DFT results

formula & space group & theory & mean atomic volume [Å³/atom] \\
\hline
Pt$_2$NiPdSi$_2$ & P$\bar{4}$m2, #115 & PBEsol & 13 \\